At the DFT-r2SCAN level, ZnInSbTe [P3m1] shows a modulus of rigidity (G) of 19 GPa and a tensile modulus of 49 GPa.
At the DFT-PBEsol level, Fe2Ge2Y [I4/mmm, No. 139] shows a modulus of rigidity (G) of 66 GPa and a tensile modulus of 171 GPa.
According to r²SCAN+U, Cr2O5V [Cc, No. 9] has a modulus of rigidity (G) of 97 GPa and a tensile modulus of 252 GPa.
According to DFT-r2SCAN, Be4N2O3Si [Cmc2_1, No. 36] has a modulus of rigidity (G) of 164 GPa and a tensile modulus of 395 GPa.
According to r²SCAN+U, Fe3MoO6 [R-3, No. 148] has a modulus of rigidity (G) of 79 GPa and a tensile modulus of 204 GPa.
At the DFT-r2SCAN level, Al2LaO6Y [Imm2, No. 44] shows a modulus of rigidity (G) of 122 GPa and a tensile modulus of 306 GPa.
According to DFT-PBEsol, Lu2Fe3Ru [P63/mmc] has a modulus of rigidity (G) of 54 GPa and a tensile modulus of 145 GPa.
According to DFT-r2SCAN, ordered Ba0.75Sr0.25MgF4 [Cm, No. 8] has a modulus of rigidity (G) of 34 GPa and a tensile modulus of 87 GPa.
According to DFT-r2SCAN, LaNb2O6 [Pnma, No. 62] has a modulus of rigidity (G) of 79 GPa and a tensile modulus of 205 GPa.
At the r²SCAN+rVV10 level, Th2BTe [R-3m] shows a modulus of rigidity (G) of 52 GPa and a tensile modulus of 131 GPa.
According to DFT-PBEsol, AsC5Mn2Ti4 [P6_3/mmc, No. 194] has a modulus of rigidity (G) of 135 GPa and a tensile modulus of 341 GPa.
At the r²SCAN+U level, Mo2NiO6 [C2/m, No. 12] shows a modulus of rigidity (G) of 77 GPa and a tensile modulus of 199 GPa.
According to DFT-r2SCAN, NiPd3Sr2 [R-3m, No. 166] has a modulus of rigidity (G) of 34 GPa and a tensile modulus of 90 GPa.
At the r²SCAN+rVV10 level, PX-phase lead titanium oxide shows a modulus of rigidity (G) of 46 GPa and a tensile modulus of 114 GPa. Experimentally, PbTiO3 (P4mm) has a Young's modulus of 81 GPa (298 K).
According to r²SCAN+U, Ni3MoO6 [R3] has a modulus of rigidity (G) of 73 GPa and a tensile modulus of 191 GPa.
According to DFT-r2SCAN, CoLa12Ni6 [Im-3, No. 204] has a modulus of rigidity (G) of 13 GPa and a tensile modulus of 35 GPa.
At the r²SCAN+U level, SrFe2O4 [P21] shows a modulus of rigidity (G) of 31 GPa and a tensile modulus of 80 GPa.
At the LAK level, P6Si7Zn3 [P-42m, No. 111] shows a modulus of rigidity (G) of 64 GPa and a tensile modulus of 156 GPa.
At the DFT-r2SCAN level, B3CoScW2 [Cmcm, No. 63] shows a modulus of rigidity (G) of 197 GPa and a tensile modulus of 475 GPa.
According to DFT-r2SCAN, perovskite magnesium metagermanate [Pnma, No. 62] has a modulus of rigidity (G) of 128 GPa and a tensile modulus of 321 GPa.
According to r²SCAN+U, MgSn2VO6 [R-3] has a modulus of rigidity (G) of 81 GPa and a tensile modulus of 208 GPa.
According to DFT-r2SCAN, Cd3Cr8GeS16 [P-4m2] has a modulus of rigidity (G) of 24 GPa and a tensile modulus of 65 GPa.
At the r²SCAN+U level, CoPd2F6 [P42/mnm] shows a modulus of rigidity (G) of 22 GPa and a tensile modulus of 61 GPa.
At the DFT-r2SCAN level, Fe7IrNb8Sb8 [F-43m, No. 216] shows a modulus of rigidity (G) of 84 GPa and a tensile modulus of 219 GPa.